DFT results

Within PBEsol, the Pd_Bi^{×} defect (5-fold site) in Sr2Pd4GeBi3 [No. 115] (30-atom cell) is found to have a density of states within about 0.4 eV of the Fermi level of 0.536 states/eV per atom.
Within r2SCAN, the Zr_Nb defect (next to 2 Al and 12 Nb) in Nb8Al [No. 69] (3.12% Zr) is found to have a density of states within about 0.4 eV of the Fermi level of 1.036 states/eV per atom.
Within PBEsol, Mn2Ru4SbAs [No. 123] is found to have a density of states within about 0.4 eV of the Fermi level of 0.604 states/eV per atom, a spin polarisation near the Fermi level of 76.32 %, a largest spin moment on one atom of 3.516 μB, a magnetocrystalline anisotropy (positive for an easy axis) of 0.084 meV/atom, a magnetocrystalline anisotropy per volume (positive for an easy axis) of 0.964 MJ/m³ and an orbital moment of the most magnetic element of 0.037 μB.
Within r2SCAN, the Mn_Ti defect (16-fold site) in Ti4Cu2O [No. 227] (1 in 16) is found to have a density of states within about 0.4 eV of the Fermi level of 0.632 states/eV per atom, a spin polarisation near the Fermi level of -16.65 %, a net spin moment of the cell of 10.49 μB and a largest spin moment on one atom of 3.901 μB.
CaY2ZrAs4 [No. 10] was studied in r2SCAN+D3(BJ)-ATM, where its density of states within about 0.4 eV of the Fermi level equals 0.138 states/eV per atom.
O substituting for N in U2N2Te [I4/mmm] (1 in 10) was studied in SOGGA, where its density of states within about 0.4 eV of the Fermi level equals 1.627 states/eV per atom, its spin polarisation near the Fermi level equals 87.44 %, its net spin moment of the cell equals 20.95 μB and its largest spin moment on one atom equals 2.029 μB.
The Sb_Si defect (9-fold site) in La5Si3O [No. 69] (1 in 12) was studied in PBEsol, where its density of states within about 0.4 eV of the Fermi level equals 0.817 states/eV per atom.
Within N12, the Ca_Pu defect in PuCl3 [No. 176] (1 in 6) (remark: doubtful) is found to have a density of states within about 0.4 eV of the Fermi level of 1.052 states/eV per atom and a spin polarisation near the Fermi level of 100 %.